With HSE06, we obtain for monoclinic ZnGeAsSb [#9] a cell volume per atom of 25.6 Å^3/atom.

Calculations on Ta2Al3 [Fdd2] with MS2 (remark: doubtful: it includes the strain energy of another functional's geometry) yield an enthalpy of formation of -0.19 eV per atom. When Ta2Al3 (phase not stated) is measured, the formation enthalpy is -94.6 kJ/mol (298 K, Knudsen effusion mass spectrometry).

Calculations on NaMg4PAs2 [P4/mmm] with GW (G0W0@HSE06) yield a computed direct band gap of 2.038 eV.

Calculations on tetragonal intermetallic ScNb2Mg [#123] with r2SCAN (remark: without LO-TO splitting) yield a highest-frequency Γ mode without LO–TO splitting of 324 1/cm.

With DD-r2SCANH+SOC, we obtain for cubic francium lutetium indium iodide (Fr2LuInI6) [#225] a computed band gap of 4.04 eV.

With r2SCAN, we obtain for tetragonal GaB2N2P [#119] ((110) biaxial strain, ε = -1%) a cell volume per atom of 9.5 Å^3/atom.

With LDA, we obtain for Ag3Cd2BiO6 [C2/m] (-2% biaxial strain in the (010) plane) an electronic DOS in a window of about ±0.4 eV centered on the Fermi energy of 0.241 states/eV per atom, a ΔE vs. the undeformed cell of 8.266 meV atom⁻¹ and an average in-plane stress (σ_xx + σ_yy)/2 (tensile > 0) of -4.388 GPa.

With SevenNet-l3i5 (machine-learned potential), we obtain for tetragonal ZrCs2Br5I [#107] ((100) biaxial strain, ε = +1.6%) a ΔE vs. the undeformed cell of 1.003 meV atom⁻¹ and an average in-plane stress (σ_xx + σ_yy)/2 (tensile > 0) of 0.239 GPa.